Simulation summary

DFT (PBEsol) predicts that a neutral Sn-on-Si antisite (site 1 of 4) in SnSi4C5 (space group R3m) (40-atom cell) has an average nearest-neighbor outward relaxation at the defect site of 0.179 Å and a maximum change in position of a host atom of 0.254 Å.

DFT (PBEsol) predicts that V_Si (q = 0) (site 4 of 10) in rhombohedral Ge2Si5 (space group R3m) (42-atom cell) has an average nearest-neighbor outward relaxation at the defect site of -0.454 Å and a maximum change in position of a host atom of 0.990 Å.

DFT (PBE) gives V_Al (q = 0) in Cr3Si-type Mo3Al (32-atom cell) an average nearest-neighbor outward relaxation at the defect site of -0.047 Å and a maximum change in position of a host atom of 0.048 Å.

DFT (PBE) predicts that V_S (q = 0) (site 3 of 5) in triclinic Cd4Zn2S5Se (space group P1) (24-atom cell) has an average nearest-neighbor outward relaxation at the defect site of -0.224 Å and a maximum change in position of a host atom of 0.778 Å.

DFT (PBE) gives a neutral Ni-on-Ru antisite in RuNiAgAl2 (space group I4mm) (25-atom cell) an average nearest-neighbor outward relaxation at the defect site of -0.017 Å and a maximum change in position of a host atom of 0.090 Å.

r2SCAN meta-GGA gives V_O (q = 0) (next to 1 Ga and 3 In) in rhombohedral InGaZnO4 (indium gallium zinc oxide) (space group R3m) (28-atom cell) an average nearest-neighbor outward relaxation at the defect site of -0.016 Å and a maximum change in position of a host atom of 0.110 Å.

r2SCAN meta-GGA predicts that Si_Ge (q = 0) in rhombohedral Ge3Si3N8 (space group R-3m) (28-atom cell) has an average nearest-neighbor outward relaxation at the defect site of -0.061 Å and a maximum change in position of a host atom of 0.065 Å.

DFT (PBE) gives V_As (q = 0) (next to 2 Ga and 2 In) in orthorhombic GaIn3PAs3 (space group Amm2) (32-atom cell) an average nearest-neighbor outward relaxation at the defect site of -0.040 Å and a maximum change in position of a host atom of 0.530 Å.

DFT (PBEsol) predicts that V_Li (q = 0) (next to 1 Bi, 10 Li and 3 Sb) in rhombohedral Li6SbBi (space group R-3m) (under -0.5% of biaxial strain in the (0001) plane ({111} on the underlying cubic axes), 32-atom cell) has an average nearest-neighbor outward relaxation at the defect site of -0.170 Å and a maximum change in position of a host atom of 0.906 Å.

DFT-LDA predicts that a neutral N vacancy (site 3 of 4) in alpha-Si3N4 (space group P31c) (28-atom cell) has an average nearest-neighbor outward relaxation at the defect site of -0.081 Å and a maximum change in position of a host atom of 0.229 Å.

r2SCAN meta-GGA gives C_Nb (q = 0) in tetragonal TaNb2C3 (tantalum niobium carbide) (space group I4/mmm) (30-atom cell) an average nearest-neighbor outward relaxation at the defect site of 0.035 Å and a maximum change in position of a host atom of 0.125 Å.

r2SCAN meta-GGA gives a neutral Ge vacancy (next to 1 Mo, 5 Si and 4 W) in WMoGe2Si2 (space group P4mm) (24-atom cell) an average nearest-neighbor outward relaxation at the defect site of -0.052 Å and a maximum change in position of a host atom of 0.221 Å.

DFT (PBE) gives Cr_Mg (q = 0) in tetragonal MgCr2O4 (magnesium chromium oxide) (space group I4_1/amd) (28-atom cell) an average nearest-neighbor outward relaxation at the defect site of -0.002 Å and a maximum change in position of a host atom of 0.056 Å.

DFT (PBEsol) gives V_Ru (q = 0) in tetragonal RuCoAl2 intermetallic (space group P4/mmm) (32-atom cell) an average nearest-neighbor outward relaxation at the defect site of -0.013 Å and a maximum change in position of a host atom of 0.023 Å.

r2SCAN meta-GGA gives V_Ta (q = 0) in rhombohedral HfTaC2 (hafnium tantalum carbide) (space group R-3m) (32-atom cell) an average nearest-neighbor outward relaxation at the defect site of 0.069 Å and a maximum change in position of a host atom of 0.075 Å.

r2SCAN meta-GGA gives a neutral Cd vacancy (site 6 of 6) in Cd6TeS3Se2 (space group Cm) (36-atom cell) an average nearest-neighbor outward relaxation at the defect site of -0.066 Å and a maximum change in position of a host atom of 0.175 Å.

DFT (PBE) gives V_O (q = 0) (2-fold site) in rhombohedral CdHfO3 (cadmium hafnium oxide) (space group R32) (30-atom cell) an average nearest-neighbor outward relaxation at the defect site of 0.277 Å and a maximum change in position of a host atom of 0.617 Å.

PBE+D3(BJ) gives V_Al (q = 0) (site 1 of 3) in trigonal Ga5Al3Se8 (gallium aluminum selenide) (space group P3m1) (48-atom cell) an average nearest-neighbor outward relaxation at the defect site of -0.303 Å and a maximum change in position of a host atom of 1.328 Å.

rev-vdW-DF2 gives V_Ga (q = 0) in rhombohedral In3GaSe2S2 (space group R3m) (under +2.4% of biaxial strain in the (0001) plane (on the ordered crystal's own axes), 32-atom cell) an average nearest-neighbor outward relaxation at the defect site of 0.303 Å and a maximum change in position of a host atom of 1.229 Å.

DFT (PBEsol) predicts that V_Al (q = 0) (site 2 of 2) in monoclinic Al2B3N5 (space group Cm) (30-atom cell) has an average nearest-neighbor outward relaxation at the defect site of 0.041 Å and a maximum change in position of a host atom of 0.187 Å.

DFT (PBEsol) gives V_Al (q = 0) in trigonal InAlN2 (indium aluminum nitride) (space group P3m1) (36-atom cell) an average nearest-neighbor outward relaxation at the defect site of 0.355 Å and a maximum change in position of a host atom of 0.394 Å.

DFT (PBE) predicts that V_Ba (q = 0) in tetragonal BaTiO3 (30-atom cell) has an average nearest-neighbor outward relaxation at the defect site of 0.043 Å and a maximum change in position of a host atom of 0.094 Å.

DFT (PBEsol) gives a neutral S-on-Se antisite in In2SeS (space group Pmn21) (32-atom cell) an average nearest-neighbor outward relaxation at the defect site of -0.072 Å and a maximum change in position of a host atom of 0.083 Å.

DFT (PBEsol) predicts that V_Ti (q = 0) (next to 6 N) in monoclinic Ti5CN4 (space group C2/m) (30-atom cell) has an average nearest-neighbor outward relaxation at the defect site of 0.078 Å and a maximum change in position of a host atom of 0.113 Å.